First-principles data

formula, symmetry, method, formation energy [eV/atom]
Pb₂HfO₄, #55, B3LYP, -2.3
La₂Ti₂O₇, #4, r2SCAN+U, -3.7